First-principles data

| crystal | system | theory | remark | vacuum level difference between the polar faces (positive minus negative) [eV] |
|---|---|---|---|---|
| Pca2_1 Hf0.5Zr0.5O2 (101) slab in vacuum (8 cation layers) | polar axis c, Hf and Zr in alternate planes, at -3% biaxial strain, bare | HSE06 on r2SCAN+rVV10 geometries | not checked against measurements; it may have no barrier to the lower form; only metastable | -2.67 |
| Pca2_1 ZrO2 (011) slab in vacuum (6 cation layers) | polar axis c, with 3 H2O taken up on each face and 1 × (H⁺ taken off on the positive face and H⁺ added on the negative face) per 38 Å² cell | r2SCAN on r2SCAN+rVV10 geometries | not checked against measurements; some molecules are loosely bound and turn easily; sensitive to the arrangement of H | -0.77 |
| free-standing wurtzite (P6_3mc) ZnO(0001) slab with 6 cation layers | 2×2 cell, with 2 × (OH⁻ added on the positive face and H⁺ added on the negative face) per 36 Å² cell | r2SCAN+rVV10 | not checked against measurements; sensitive to the arrangement of H | -0.53 |
| Pca2_1 HfO2 (101) slab in vacuum (5 cation layers) | polar axis c, bare | PBEsol on r2SCAN+rVV10 geometries | not checked against measurements; it may have no barrier to the lower form; only metastable | -1.49 |